DFT results

r2SCAN predicts that zabuyelite (lithium carbonate) (300 K) has a cutoff frequency for 50% of the phonon heat transport of 88 cm⁻¹ and a cutoff frequency for 90% of the phonon heat transport of 192 cm⁻¹.

r²SCAN + spin-orbit coupling gives epsilon-InSe in P-6m2 (remark: The undoped crystal's own electrons and holes change the coefficient by 10 μV/K or more up to 10¹⁸ per cm³ at 900 K, and the second set's often at heavier doping and lower temperature too. Those values hang on the gap, and on giving electrons and holes the same relaxation time. r2SCAN usually makes a gap too narrow. HSE06 gives these bands a gap of 1.13 eV) an undoped c-axis Seebeck coefficient at 900 K of -8 uV/K.

r²SCAN + spin-orbit coupling gives orthorhombic K2CrAs2 in Ibam, orthorhombic an orbital moment of Cr for a-axis magnetisation of -0.008 Bohr magnetons, an orbital moment of As for a-axis magnetisation of 0.016 Bohr magnetons, a Cr orbital moment for magnetization along the b axis of -0.007 Bohr magnetons and an As orbital moment for magnetization along the b axis of 0.015 Bohr magnetons.

r²SCAN with HSE06 band edges predicts that Cu_{i} in sulvanite Cu3VS4 in P-43m, cubic has an unpaired electron count at charge -1 of 2.

r²SCAN + spin-orbit coupling gives orthorhombic FeNi2P in Pnma, orthorhombic a magnetic anisotropy constant K of 0.014 MJ/m³ and a magneto-crystalline anisotropy energy E_MCA of 0.0039 meV per magnetic atom.

r²SCAN with HSE06's shift predicts that amorphous As7Sb7Te86 has a calculated Eg (Tauc) of 0.687 eV.

r2SCAN predicts that a-Sb17Se68S15 has a low-frequency dielectric constant of 11.224.

HSE06 + spin-orbit coupling gives holes in monoclinic Ca2BiGaO6 in P2_1/c, monoclinic a peak thermoelectric power factor per relaxation time at 300 K of 24 ×10¹⁰ W/(m K² s), a peak thermoelectric power factor per relaxation time at 600 K of 29 ×10¹⁰ W/(m K² s) and a peak thermoelectric power factor per relaxation time at 900 K of 27 ×10¹⁰ W/(m K² s).

r²SCAN+U gives triclinic Tl2Np3TeO12 in P-1, triclinic a magnetic polarization J of 0.10 T.

r2SCAN gives Pd3Ag2Au in P21/m a principal component of the electric field gradient at the gold site of -3.95 ×10²¹ V/m², an asymmetry parameter of the electric field gradient at Au of 0.41, a magnitude of CQ(Au) of 52.3 MHz and a frequency of the uppermost Au NQR line of 26.9 MHz.

r²SCAN with HSE06 band edges predicts that Al_{i} in orthorhombic Ba3AlF9 in Pnma, orthorhombic (optimal growth conditions for forming the defect) (remark: further charges may be stable) has a defect formation enthalpy with the Fermi energy at midgap of -1.37 eV.

r2SCAN gives a configurationally random alloy of Gd1.25Bi0.75Sn2O7 in Fd-3m, cubic (remark: The cell didn't keep the structure that is given, since the atoms of one kind of site moved 0.17 Å together, so its values are those of a distorted form) a net spin moment ms of 0.00 Bohr magnetons per atom.

r²SCAN+rVV10 and r²SCAN predicts that cubic In3AlAs4 in P-43m, cubic has a polaron mass for holes of 0.53 mₑ.

r2SCAN predicts that orthorhombic La6IrAg5 in Cmmm, orthorhombic has a principal component of the electric field gradient at the iridium site of -5.38 ×10²¹ V/m², an asymmetry parameter of the electric field gradient at Ir of 0.88, a magnitude of CQ(Ir) of 106 MHz and a frequency of the uppermost Ir NQR line of 59.6 MHz.

r2SCAN predicts that tetragonal Sc2Zr8O19 in P-4m2, tetragonal has a hole polaron coupling constant (Froehlich alpha) of 5.66.

r²SCAN + spin-orbit coupling gives rhombohedral YZr2Fe9 in R-3m, rhombohedral a mL(Y) with spins along the c direction of -0.007 Bohr magnetons, a mL(Zr) with spins along the c direction of -0.023 Bohr magnetons, an orbital moment of Y for a-axis magnetisation of -0.006 Bohr magnetons and an orbital moment of Zr for a-axis magnetisation of -0.020 Bohr magnetons.